Computed values

Calculations on the Se vacancy in CuLa3Se7Si (P6_3, #173) (6c lattice site at (0.11, 0.58, 0.73) in reduced coordinates) with HSE (remark: further charges may be stable) yield a transition level above valence band (+2/0) of 0.94 eV and a transition level below conduction band (+2/0) of 1.34 eV.
Calculations on the O vacancy in O12Y4Zr3 (P-1, #2) (atomic position 2i: 0.17, 0.43, 0.57) with r²SCAN with HSE06 band edges (remark: further charges may be stable) yield an emission width at 300 K (hole capture at charge +1) of 0.69 eV.
With r²SCAN, we obtain for the (001) surface of Fe5CoGe6 (P2/m) (ending in half a plane of FeGe over Ge and FeCo) a work function of 4.46 eV.
With r²SCAN, we obtain for monoclinic barium iridate (C2/m, #12) a states at Fermi level with spin-orbit coupling of 0.29 per eV per atom.
With r²SCAN, we obtain for a (20-1)-oriented surface of lithium peroxide (C2/m, #12) (outermost layer Li, subsurface O, from the bulk band edges) an electron affinity of 0.86 eV.
Calculations on a (111)-oriented surface of GeNi4O8Ti (F-43m, #216) (outermost layer a half-occupied layer of Ni, subsurface 4 O and Ti, from the bulk band edges) with HSE yield an ionization potential of 5.58 eV.
With r²SCAN with HSE06 band edges, we obtain for the Rh vacancy in O6RhSr2Ta (I4/m, #87) (growth conditions giving the lowest defect formation energy) (remark: further charges may be stable) a formation energy with Fermi level at valence band top (charge -2) of 4.74 eV and a formation energy with Fermi level at valence band top (charge -3) of 5.29 eV.
With r²SCAN with HSE06 band edges, we obtain for Cd on Rb's site in Rb2Cd(SeO3)2 (R-3m) a unpaired electrons (charge +1) of 0.00, a unpaired electrons (charge 0) of 1 and a unpaired electrons (charge -1) of 0.00.
Calculations on the (01-15) surface of ZnCr2SnO6 (R3) (ending in O over Zn and, on the other side, ending in O over O and CrSn) with r²SCAN+U yield a mean surface energy of 1.73 J/m², a filled surface states above valence top of 0.93 eV, an empty surface states below conduction bottom of 0.61 eV and a mean tensile surface stress averaged over directions of 1.3 N/m.
With HSE, we obtain for a zinc divacancy in wurtzite zinc oxide (remark: v_Zn–v_Zn(-4) may not be converged) a binding energy (positive if they attract) (Fermi level at the conduction band's bottom) of -1.41 eV.
Calculations on a (100)-oriented surface of CaIr2O6 (Pnma, #62) (outermost layer 2 O, subsurface O) with r²SCAN yield a surface energy of 1.33 J/m².
Calculations on Mg on Y's site in Sr2YAlTe5 (Cmc21) (in the growth that favours it most) with r²SCAN+rVV10 with HSE06 band edges (remark: further charges may be stable) yield a formation energy with Fermi level in mid gap of 0.33 eV.